Simulation summary

At the B3LYP-D4/C-PCM with no outer waters level, the aqueous species GeF2(OH)4²⁻ (octahedral, singlet) shows a shortest bond length from Ge to F of 1.880 Å, a longest bond length from Ge to F of 1.893 Å, a shortest bond length from Ge to hydroxide of 1.890 Å and a longest bond length from Ge to hydroxide of 1.905 Å.